Calculated properties

Calculations on HfMo2N3 (C2/m) (uniaxial strain ε = -0.8% along [010]) with r²SCAN yield a longest Hf–neighbour distance in the first coordination sphere of 2.275 Å and an average Poisson strain of 0.189 %.